Simulation summary

Task: estimate the HSE06 result for the point defect Mnᵢ in diamond cubic silicon (charge +2, spin 5/2, about Td symmetry, nucleus: Si with 4 Si at 2.35 to 2.36 Å, 4.54 Å from the atom with the most spin, mean of 12 alike).
Answer: spin density integrated over the atom's Voronoi cell 0.006 electrons, integrated s spin density inside the atomic PAW sphere 0.001 electrons, local p-channel spin population (PAW-sphere projection) 0.001 electrons and d-projected spin magnetization within the atom's PAW sphere 0.001 electrons